Within HSE03, CaNiPN (No. 129) is found to have a softest optical mode frequency at q = 0 (negative if unstable) of 159.2 1/cm. Within WC, AuAl (No. 187) is found to have an average DOS within approximately ±0.2 eV of the Fermi level of 0.283 states/eV per atom and an avg. Fermi velocity v_F of 11.64 10⁵ m/s.